{"compound": "orthorhombic GaH2K", "space_group": "Pnma", "method": "DFT-r2SCAN", "density-of-states mass of conduction electrons [mₑ]": 0.88, "effective density of states in the conduction band at 300 K [cm^-3]": 2.1e+19, "energy separation between the two lowest conduction bands [eV]": 0.00, "mh* [mₑ]": 0.31, "mh* (DOS) [mₑ]": 2.0, "effective density of states for holes at T = 300 K [cm^-3]": 7.2e+19}
{"compound": "monoclinic AgCl4CsMn", "space_group": "P21/m", "method": "r²SCAN+U+rVV10", "density-of-states mass of conduction electrons [mₑ]": 0.47, "effective density of states in the conduction band at 300 K [cm^-3]": 8e+18, "gap to the next-higher conduction band in the same spin channel [eV]": 0.60, "mh* [mₑ]": 2.8, "mh* (DOS) [mₑ]": 7.8, "effective density of states for holes at T = 300 K [cm^-3]": 5.4e+20}
{"compound": "BaPtF6", "space_group": "R-3", "method": "DFT-r2SCAN", "density-of-states mass of conduction electrons [mₑ]": 15, "effective density of states in the conduction band at 300 K [cm^-3]": 1.5e+21, "energy separation between the two lowest conduction bands [eV]": 0.00, "mh* [mₑ]": 11, "mh* (DOS) [mₑ]": 25, "effective density of states for holes at T = 300 K [cm^-3]": 3.2e+21}
{"compound": "tetragonal Ga2S4Te", "space_group": "I4/m", "method": "r²SCAN+rVV10", "density-of-states mass of conduction electrons [mₑ]": 1.1, "effective density of states in the conduction band at 300 K [cm^-3]": 2.9e+19, "energy separation between the two lowest conduction bands [eV]": 0.48, "mh* [mₑ]": 1.0, "mh* (DOS) [mₑ]": 1.5, "effective density of states for holes at T = 300 K [cm^-3]": 4.8e+19}
{"compound": "tetragonal CuI", "space_group": "P4/nmm", "lab value": "CuI (F-43m): hole mass = 1.4 m_e (from emission band temperature shift, exciton-electron collision emission)", "method": "r²SCAN+rVV10", "density-of-states mass of conduction electrons [mₑ]": 0.23, "effective density of states in the conduction band at 300 K [cm^-3]": 2.8e+18, "energy separation between the two lowest conduction bands [eV]": 1.31, "mh* [mₑ]": 0.76, "mh* (DOS) [mₑ]": 1.9, "effective density of states for holes at T = 300 K [cm^-3]": 6.6e+19}
{"compound": "orthorhombic BaSi4Sr", "space_group": "Pnma", "method": "DFT-r2SCAN", "density-of-states mass of conduction electrons [mₑ]": 0.98, "effective density of states in the conduction band at 300 K [cm^-3]": 2.4e+19, "energy separation between the two lowest conduction bands [eV]": 0.00, "mh* [mₑ]": 0.83, "mh* (DOS) [mₑ]": 1.2, "effective density of states for holes at T = 300 K [cm^-3]": 3.3e+19}
{"compound": "rhombohedral Cl9CsMn3Tl2", "space_group": "R-3m", "method": "r²SCAN+U+rVV10", "density-of-states mass of conduction electrons [mₑ]": 1.2, "effective density of states in the conduction band at 300 K [cm^-3]": 3.4e+19, "gap to the next-higher conduction band in the same spin channel [eV]": 0.04, "mh* [mₑ]": 6.8, "mh* (DOS) [mₑ]": 12, "effective density of states for holes at T = 300 K [cm^-3]": 1e+21}
{"compound": "Ba2PaN3", "space_group": "C2/m", "method": "DFT-r2SCAN", "density-of-states mass of conduction electrons [mₑ]": 2.2, "effective density of states in the conduction band at 300 K [cm^-3]": 8.1e+19, "energy separation between the two lowest conduction bands [eV]": 0.63, "mh* [mₑ]": 0.80, "mh* (DOS) [mₑ]": 3.0, "effective density of states for holes at T = 300 K [cm^-3]": 1.3e+20}
{"compound": "orthorhombic As2K2Sn", "space_group": "Ibam", "method": "r²SCAN+rVV10", "density-of-states mass of conduction electrons [mₑ]": 1.8, "effective density of states in the conduction band at 300 K [cm^-3]": 6.2e+19, "energy separation between the two lowest conduction bands [eV]": 0.38, "mh* [mₑ]": 1.7, "mh* (DOS) [mₑ]": 2.7, "effective density of states for holes at T = 300 K [cm^-3]": 1.1e+20}
{"compound": "Rb2Pu2ZrSe6", "space_group": "C2/m", "method": "r²SCAN+rVV10", "density-of-states mass of conduction electrons [mₑ]": 3.2, "effective density of states in the conduction band at 300 K [cm^-3]": 1.4e+20, "gap to the next-higher conduction band in the same spin channel [eV]": 0.02, "separation between the spin-up and spin-down conduction band minima [eV]": 0.47, "mh* [mₑ]": 0.63, "mh* (DOS) [mₑ]": 0.79}
{"compound": "rhombohedral BrIn2LiS3", "space_group": "R-3m", "method": "DFT-r2SCAN", "density-of-states mass of conduction electrons [mₑ]": 0.44, "effective density of states in the conduction band at 300 K [cm^-3]": 7.3e+18, "energy separation between the two lowest conduction bands [eV]": 0.19, "mh* [mₑ]": 2.1, "mh* (DOS) [mₑ]": 3.0, "effective density of states for holes at T = 300 K [cm^-3]": 1.3e+20}
{"compound": "Gd2SiO5", "space_group": "C2/c", "method": "DFT-r2SCAN", "density-of-states mass of conduction electrons [mₑ]": 20, "effective density of states in the conduction band at 300 K [cm^-3]": 2.3e+21, "gap to the next-higher conduction band in the same spin channel [eV]": 0.00, "mh* [mₑ]": 4.6, "mh* (DOS) [mₑ]": 7.5, "effective density of states for holes at T = 300 K [cm^-3]": 5.1e+20}
{"compound": "cubic IrSiTa", "space_group": "F-43m", "method": "DFT-r2SCAN", "density-of-states mass of conduction electrons [mₑ]": 0.60, "effective density of states in the conduction band at 300 K [cm^-3]": 1.2e+19, "energy separation between the two lowest conduction bands [eV]": 1.30, "mh* [mₑ]": 0.76, "mh* (DOS) [mₑ]": 3.2, "effective density of states for holes at T = 300 K [cm^-3]": 1.4e+20}
{"compound": "M-fergusonite DyO4Ta", "method": "DFT-r2SCAN", "density-of-states mass of conduction electrons [mₑ]": 3.2, "effective density of states in the conduction band at 300 K [cm^-3]": 1.4e+20, "energy separation between the two lowest conduction bands [eV]": 0.05, "mh* [mₑ]": 2.2, "mh* (DOS) [mₑ]": 2.7, "effective density of states for holes at T = 300 K [cm^-3]": 1.1e+20}
{"compound": "triclinic C13H6F5N", "space_group": "P-1", "method": "r²SCAN+rVV10", "density-of-states mass of conduction electrons [mₑ]": 1.9, "effective density of states in the conduction band at 300 K [cm^-3]": 6.4e+19, "energy separation between the two lowest conduction bands [eV]": 0.31, "mh* [mₑ]": 3.5, "mh* (DOS) [mₑ]": 6.4, "effective density of states for holes at T = 300 K [cm^-3]": 4.1e+20}
{"compound": "CsRhTe2", "space_group": "R-3m", "method": "r²SCAN+rVV10", "density-of-states mass of conduction electrons [mₑ]": 0.93, "effective density of states in the conduction band at 300 K [cm^-3]": 2.3e+19, "energy separation between the two lowest conduction bands [eV]": 0.95, "mh* [mₑ]": 1.0, "mh* (DOS) [mₑ]": 5.9, "effective density of states for holes at T = 300 K [cm^-3]": 3.6e+20}
{"compound": "hexagonal AsPRb2Zn2", "space_group": "P-6m2", "method": "r²SCAN+rVV10", "density-of-states mass of conduction electrons [mₑ]": 0.15, "effective density of states in the conduction band at 300 K [cm^-3]": 1.4e+18, "energy separation between the two lowest conduction bands [eV]": 0.72, "mh* [mₑ]": 0.44, "mh* (DOS) [mₑ]": 1.5, "effective density of states for holes at T = 300 K [cm^-3]": 4.8e+19}
{"compound": "monoclinic CeCuS2", "space_group": "P21/c", "method": "DFT-r2SCAN", "density-of-states mass of conduction electrons [mₑ]": 4.2, "effective density of states in the conduction band at 300 K [cm^-3]": 2.1e+20, "gap to the next-higher conduction band in the same spin channel [eV]": 0.00, "separation between the spin-up and spin-down conduction band minima [eV]": 0.24, "mh* [mₑ]": 9.8, "mh* (DOS) [mₑ]": 4.9}
{"compound": "Ga3La3O12Sc2 garnet", "method": "DFT-r2SCAN", "density-of-states mass of conduction electrons [mₑ]": 0.49, "effective density of states in the conduction band at 300 K [cm^-3]": 8.6e+18, "energy separation between the two lowest conduction bands [eV]": 0.83, "mh* [mₑ]": 8.0, "mh* (DOS) [mₑ]": 11, "effective density of states for holes at T = 300 K [cm^-3]": 9.2e+20}
{"compound": "triclinic C16H14N2O4S", "space_group": "P-1", "method": "r²SCAN+rVV10", "density-of-states mass of conduction electrons [mₑ]": 12, "effective density of states in the conduction band at 300 K [cm^-3]": 1.1e+21, "energy separation between the two lowest conduction bands [eV]": 0.00, "mh* [mₑ]": 8.2, "mh* (DOS) [mₑ]": 9.4, "effective density of states for holes at T = 300 K [cm^-3]": 7.2e+20}
{"compound": "monoclinic K2N4O12Pd", "space_group": "P21/c", "method": "DFT-r2SCAN", "density-of-states mass of conduction electrons [mₑ]": 19, "effective density of states in the conduction band at 300 K [cm^-3]": 2.1e+21, "energy separation between the two lowest conduction bands [eV]": 0.00, "mh* (DOS) [mₑ]": 24, "effective density of states for holes at T = 300 K [cm^-3]": 2.9e+21, "energy offset between the first and second valence bands [eV]": 0.00}
{"compound": "SrEuAuSb", "space_group": "F-43m", "method": "r²SCAN+rVV10", "density-of-states mass of conduction electrons [mₑ]": 0.73, "effective density of states in the conduction band at 300 K [cm^-3]": 1.6e+19, "gap to the next-higher conduction band in the same spin channel [eV]": 0.62, "separation between the spin-up and spin-down conduction band minima [eV]": 0.20, "mh* [mₑ]": 0.51, "mh* (DOS) [mₑ]": 1.7}
{"compound": "triclinic C24H32N2O4", "space_group": "P-1", "method": "r²SCAN+rVV10", "density-of-states mass of conduction electrons [mₑ]": 5.9, "effective density of states in the conduction band at 300 K [cm^-3]": 3.6e+20, "energy separation between the two lowest conduction bands [eV]": 0.45, "mh* [mₑ]": 3.2, "mh* (DOS) [mₑ]": 4.2, "effective density of states for holes at T = 300 K [cm^-3]": 2.2e+20}
{"compound": "monoclinic CaIrLa2O6", "space_group": "P21/c", "method": "DFT-r2SCAN", "density-of-states mass of conduction electrons [mₑ]": 6.6, "effective density of states in the conduction band at 300 K [cm^-3]": 4.2e+20, "gap to the next-higher conduction band in the same spin channel [eV]": 0.00, "separation between the spin-up and spin-down conduction band minima [eV]": 2.46, "mh* [mₑ]": 4.8, "mh* (DOS) [mₑ]": 7.2}
{"compound": "trigonal CsRbSb2Zn2", "space_group": "P-3m1", "method": "r²SCAN+rVV10", "density-of-states mass of conduction electrons [mₑ]": 0.96, "effective density of states in the conduction band at 300 K [cm^-3]": 2.3e+19, "energy separation between the two lowest conduction bands [eV]": 0.10, "mh* [mₑ]": 0.35, "mh* (DOS) [mₑ]": 0.96, "effective density of states for holes at T = 300 K [cm^-3]": 2.4e+19}
{"compound": "hexagonal Ca6InN5", "space_group": "P63/mcm", "method": "DFT-r2SCAN", "density-of-states mass of conduction electrons [mₑ]": 0.39, "effective density of states in the conduction band at 300 K [cm^-3]": 6e+18, "energy separation between the two lowest conduction bands [eV]": 0.96, "mh* [mₑ]": 5.2, "mh* (DOS) [mₑ]": 6.6, "effective density of states for holes at T = 300 K [cm^-3]": 4.2e+20}
{"compound": "NaMgIrH6", "space_group": "P-43m", "method": "DFT-r2SCAN", "density-of-states mass of conduction electrons [mₑ]": 1.2, "effective density of states in the conduction band at 300 K [cm^-3]": 3.2e+19, "energy separation between the two lowest conduction bands [eV]": 0.00, "mh* [mₑ]": 21, "mh* (DOS) [mₑ]": 31, "effective density of states for holes at T = 300 K [cm^-3]": 4.2e+21}
{"compound": "CdMnO2Cl", "space_group": "P21/m", "method": "r²SCAN+U", "density-of-states mass of conduction electrons [mₑ]": 4.9, "effective density of states in the conduction band at 300 K [cm^-3]": 2.7e+20, "gap to the next-higher conduction band in the same spin channel [eV]": 0.13, "mh* [mₑ]": 1.9, "mh* (DOS) [mₑ]": 4.5, "effective density of states for holes at T = 300 K [cm^-3]": 2.4e+20}
{"compound": "monoclinic CsMnTe2", "space_group": "C2/m", "method": "r²SCAN+rVV10", "density-of-states mass of conduction electrons [mₑ]": 4.9, "effective density of states in the conduction band at 300 K [cm^-3]": 2.7e+20, "gap to the next-higher conduction band in the same spin channel [eV]": 1.21, "mh* [mₑ]": 0.72, "mh* (DOS) [mₑ]": 0.98, "effective density of states for holes at T = 300 K [cm^-3]": 2.4e+19}
{"compound": "Cs2GeOSeS", "space_group": "C2/m", "method": "r²SCAN+rVV10", "density-of-states mass of conduction electrons [mₑ]": 0.45, "effective density of states in the conduction band at 300 K [cm^-3]": 7.5e+18, "energy separation between the two lowest conduction bands [eV]": 1.16, "mh* [mₑ]": 1.7, "mh* (DOS) [mₑ]": 2.5, "effective density of states for holes at T = 300 K [cm^-3]": 9.8e+19}
{"compound": "Cs3RbOCl2", "space_group": "Immm", "method": "r²SCAN+rVV10", "density-of-states mass of conduction electrons [mₑ]": 0.46, "effective density of states in the conduction band at 300 K [cm^-3]": 7.9e+18, "energy separation between the two lowest conduction bands [eV]": 0.90, "mh* [mₑ]": 0.98, "mh* (DOS) [mₑ]": 4.2, "effective density of states for holes at T = 300 K [cm^-3]": 2.2e+20}
{"compound": "beta-O4SrU", "method": "DFT-r2SCAN", "density-of-states mass of conduction electrons [mₑ]": 21, "effective density of states in the conduction band at 300 K [cm^-3]": 2.5e+21, "energy separation between the two lowest conduction bands [eV]": 0.00, "mh* [mₑ]": 2.5, "mh* (DOS) [mₑ]": 3.1, "effective density of states for holes at T = 300 K [cm^-3]": 1.4e+20}